Calculated properties

Crystal  Symmetry  Method  Calculated band gap [eV]  lab value
CdTeMoO6  P-421m  PBEsol  2.80  band gap = 3.59 eV (tetragonal)